{"formula": "Sc4Zr2Al2ON", "sg": "I4/mmm", "xc": "DFT-PBEsol", "density [g/cm³]": 4.454, "mean distance to the nearest neighbour [Å]": 2.343, "lattice constant a [Å]": 6.103, "lattice constant c [Å]": 8.933, "mean distance from the Al site to its 12 nearest neighbours [Å]": 3.088}